DFT results

At the r2SCAN+SOC level, monoclinic Ca₂YSbO₆ [Pc] shows a hole-band spin splitting of 0.00 meV and a conduction-electron spin splitting of 0.00 meV.
At the r2SCAN+SOC level, C20H14F2O3 [P-1] shows a hole-band spin splitting of 0.00 meV, a linear-in-k valence-band spin-splitting parameter of 0.00 eV Å, a conduction-electron spin splitting of 0.00 meV and a spin-splitting coefficient α_CB of 0.00 eV Å.
At the r2SCAN+SOC level, trigonal MgZrCl₆ [P3̄1c] shows a hole-band spin splitting of 0.00 meV, a linear-in-k valence-band spin-splitting parameter of 0.00 eV Å, a conduction-electron spin splitting of 0.00 meV and a spin-splitting coefficient α_CB of 0.00 eV Å.
At the r2SCAN+SOC level, rhombohedral AgScTe₂ [R3m] shows a hole-band spin splitting of 0.00 meV, a linear-in-k valence-band spin-splitting parameter of 0.07 eV Å, a conduction-electron spin splitting of 0.00 meV and a spin-splitting coefficient α_CB of 0.14 eV Å.